DFT results

At the HSE06 level, an As_Se center (next to 1 Ta and 2 W) in a sheet of TaWS₂Se₂ (substituted fraction x = 1/12) shows a density of states within about 0.4 eV of the Fermi energy of 0.307 states/eV per atom.
At the HSE06 level, Hf substituting for La in Mg6La2Si3 (space group P31m) (1 in 12) shows a density of states within about 0.4 eV of the Fermi energy of 0.176 states/eV per atom.